Q: What does PET-MAD-S 1.6 (machine-learned potential) give for defect chalcopyrite mercury gallium selenide (-1% biaxial strain in the (001) plane)?
A: The V/N is 25.9 Å^3/atom.